Simulation summary

InAl3As4 (P-43m), Sr dopant on an In site, atomically ordered alloy; DD-RSH-CAM; nearest-neighbour distance dNN of Sr (neighbour: As), charge +1: 2.88 Å; off-centre displacement of the Sr atom at charge +1: 0.68 Å; nearest-neighbour distance dNN of Sr (neighbour: As), charge 0: 2.87 Å; off-centre displacement of the Sr atom at charge 0: 0.42 Å; nearest-neighbour distance dNN of Sr (neighbour: As), charge -1: 2.84 Å; off-centre displacement of the Sr atom at charge -1: 0.05 Å